1. AgMnSe2(11-20) slab in R3m, 3.7 Å thick: GGA-PBEsol (remark: not the ground state) electronic density of states near the Fermi level (within about 0.2 eV) 0.510 states/eV per atom, spin polarisation near the Fermi level -13.26 %, largest atomic spin magnetic moment 3.507 μB
2. PdCu5Ag3 in Imm2: r²SCAN calculated density 9.932 g/cm3, ⟨dNN⟩ 2.608 Å, a 3.633 Å, b lattice parameter 8.229 Å, c-axis length 8.364 Å, mean nearest-neighbour (NN) distance of copper for a coordination number of 12 2.691 Å